[hybrid DFT (HSE06)] o-HfO2 (Pca21, #29), Si_{Hf}–Ti_{Hf} center, in its lowest form at each charge (remark: the spin is unsure; its two charges lie on unlike sites or axes; not checked against measurements): ε(2-/-) − Ev = 5.11 eV, linear pressure coefficient of ε(-1/-2) − E_VBM = 51 meV/GPa, pressure coefficient of EC − ε(-1/-2) = -42 meV/GPa
[ωB97M-V/C-PCM//B3LYP-D4] the aqueous cleavage of the Al-N bond of AlF2(H2O)-NHAl(OH)2(H2O) (a cluster model of AlN) by HF2⁻, 3 further explicit waters, etchant at 1 mol/L, a path on which the metal first binds the new group (remark: this method missed its lab check; the metal has fewer neighbors than in many solids, so may react far more easily than its film; the metal may hold too few waters; ωB97M-V's barriers on metals are below measured ones; forms with a further bridge, which can be much lower, were left out): effective activation Gibbs energy at 25 °C (maximum rise above the lowest preceding minimum, reactants included) = 43.6 kJ/mol, log10 of the per-bond transition state theory rate in s⁻¹ at 25 °C in 1 M etchant = 5.2
[transition-state theory with Eckart tunneling on ωB97M-V//ωB97X-D3(BJ)] the gas-phase protolysis SiH2I2 + CH3SH → SiHI2SCH3 + H2 (remark: this method missed its lab check on rates): log10 of the ratio of reaction rate to collision rate at 100 °C in the high-pressure limit = -28.7, log10 of the ratio of reaction rate to collision rate at 200 °C in the high-pressure limit = -23.9, log10 of the ratio of reaction rate to collision rate at 300 °C in the high-pressure limit = -20.7, log10 of the ratio of reaction rate to collision rate at 400 °C in the high-pressure limit = -18.4
[DFT (r2SCAN)] Rh (Fm-3m, #225), Be_{Rh} defect: Bader charge on Be = 1.50 e, μ(Be) = 0 μ_B, shortest beryllium-rhodium distance = 2.64 angstrom
[DFT (r2SCAN)] O-site F in amorphous Ga-Zn mixed oxide ([Ga]:[Zn] = 2:1), at an O site originally bonded to Ga at 1.84 Å, Ga at 1.88 Å, Zn at 1.96 Å (remark: a learned potential made the glass; not checked against measurements; one site in one model; one of its charges may have a lower form; includes a lasting rearrangement of the glass): Ec − ε(-/+) = -0.67 eV
[r2SCAN on HSE06 geometries] monoclinic ZrO2 (P21/c, #14), C_{O}–C_{O} center, charge +1, spin 1/2, on the O site with 3 Zr at a mean 2.09 Å and the O site with 3 Zr at a mean 2.09 Å, about C1 symmetry: net spin magnetization summed over all C sites = 0.47 electrons, net spin magnetization summed over all O sites = 0.18 electrons, net spin magnetization summed over all Zr sites = 0.35 electrons
[BEEF-vdW on rev-vdW-DF2 geometries] clean (110) facet of NiAl, ordered monolayer of the alkyne C10H18 (R-C≡CH → RCC* + ½ H2, R = octyl), 4.33 molecules per nm², 1 per cell (remark: not checked against measurements): energy change per molecule on reaction of the gas with the uncoated surface (negative if energy is released) = -1.37 eV, surface work function prior to functionalisation = 4.93 eV
[r2SCAN on rescaled PBEsol geometries] Ni (Fm-3m, #225), unsupported 1.73-nm-thick nanosheet with (100) faces, made, 10 atomic layers, 300 K, current along [011] (remark: not checked against measurements; a lower magnetic state may have been missed): ballistic conductance per unit width = 35.1 G₀/nm, ballistic conductance per unit area = 1.56 ×10¹⁵ S/m², ballistic conductance per unit area normalised by its bulk value = 0.920, σ/σ_bulk in the constant relaxation time approximation with τ = τ_bulk = 0.874, majority-spin fraction of the ballistic conductance = 35 %
[r2SCAN molecular dynamics] Cu(100), with half a layer of Cl in fourfold hollows (c(2×2)), recoil ejection of CuCl from the surface, kick along the outward normal to the group CuCl as a whole with ligands that it shared with its neighbours, which has 8 Cu-Cu, 1 Cu-Cl and 3 Cl-Cu bonds to the surface and whose Cu lies 1.66 Å below the highest atom, 1.01 nm² cell at 0 K, one trajectory after a recoil of 6.222 eV: magnetic moment summed over the atomic spheres of the CuCl at 134.57 fs = 0.00 μ_B, magnetic moment summed over the atomic spheres of the CuCl at 162.53 fs = 0.00 μ_B, magnetic moment summed over the atomic spheres of the CuCl at 194.78 fs = 0.00 μ_B, magnetic moment summed over the atomic spheres of the CuCl at 236.71 fs = 0.00 μ_B, magnetic moment summed over the atomic spheres of the CuCl at 294.49 fs = 0.00 μ_B
[r2SCAN with half a core hole] amorphous InGaZnO4 of low density (4.75 g/cm³), O atom (neighbours Ga at 1.99 Å (which has 5 O), Ga at 2.00 Å (5 O), In at 2.22 Å (5 O), In at 2.27 Å (6 O)), defect-free, quenched sample 5, 1 eV broadening, energy scale calibrated to ZnO's measured peak (remark: such values missed their lab check; a learned potential made the glass): rising-edge energy at 0.25 Mb in the O K-edge absorption spectrum = 531.72 eV, O K-edge XAS intensity-weighted average energy (IWAE, 528–548 eV) = 538.94 eV, O K-edge XANES peak energy (peak 1 of 3) = 534.8 eV, energy of the 2nd of 3 peaks in the O K-edge XANES = 537.7 eV, position of the 3rd of 3 oxygen K-edge X-ray absorption peaks = 539.7 eV
[DFT (PBEsol)] ZrO2 in the polar orthorhombic Pca2_1 structure with N substituted on 1.56% and F on 1.56% of the anion sites, stress-free, Zr32O62NF cell, uniform polarization reversal through the tetragonal structure (remark: the same calculation in r2SCAN+rVV10 missed its lab check; real films switch at far lower fields): ideal coercive field from the steepest point of the switching energy profile, forward = 10.9 MV/cm, intrinsic coercive field for backward switching, from the steepest slope of the energy path = 10.3 MV/cm
[PBEsol ΔSCF on HSE06 geometries] orthorhombic Hf0.5Zr0.5O2(100)/amorphous SiO2 stack, O atom (bonded to 2 Si at 1.59 Å with an angle of 145°; 4.7 Å from the defect's centre; 5.8 Å into the amorphous SiO2 from the other interface) at an O vacancy (charge 0; 3.0 Å into the amorphous SiO2 from the interface) in a stack (remark: atoms' shifts narrowly missed their lab check; one small model of the interface; the alloy is an ordered stand-in): O 1s chemical shift relative to the same atom in the absence of the defect = -0.06 eV, initial-state component of the O 1s CLS vs. the same atom in the defect-free cell = -0.04 eV, final-state component of the O 1s CLS vs. the same atom in the defect-free cell = -0.02 eV
[RPBE + dilute-defect thermodynamics] intermetallic Al3Hf (I4/mmm, #139), 0.2 at.% excess Hf, D022 structure (remark: the same calculation in r2SCAN missed its lab check on diffusion in compounds; a lower path may exist): effective activation energy for divacancy-mediated diffusion along the c axis at 300 °C (formation + migration) = 6.08 eV, effective activation energy of Hf interstitial diffusion along the c axis at 300 °C (formation + migration) = 3.66 eV
[TASK on r2SCAN geometries] InGaZnO4 (R3m) with Sb on 25% of the Ga sites (3.1×10²¹ cm⁻³), crystal with Ga and Zn in separate layers, periodic array of neutral dopants, at the undoped r2SCAN lattice, site symmetry m, no spin-orbit coupling (remark: not checked against measurements): shift of the lowest split CBM level upon doping = -3.046 eV, spectral weight (split conduction band edge, lowest level) = 7 %, ΔE of the second-lowest split CBM level (doped minus undoped) = 0.819 eV, CB-edge spectral weight in the 2nd-lowest split level = 69 %
[ωB97M-V//ωB97X-D3(BJ)] oxidative addition reaction Pt(CH2CHCH2)2 + CH3CH2I → Pt(CH2CHCH2)2(C2H5)I in the gas phase: Eckart tunnelling factor κ at 100 °C for the highest TS = 1, Eckart tunnelling factor κ at 200 °C for the highest TS = 1, Eckart tunnelling factor κ at 300 °C for the highest TS = 1, Eckart tunnelling factor κ at 400 °C for the highest TS = 1
[hybrid DFT (HSE06)] indium aluminum arsenide InAl3As4 (P-43m, #215), Li_{Al} defect, an ordered alloy (remark: may be too deep; not converged with the cell's size): emission FWHM at room temperature for electron capture in charge state -1 = 0.32 eV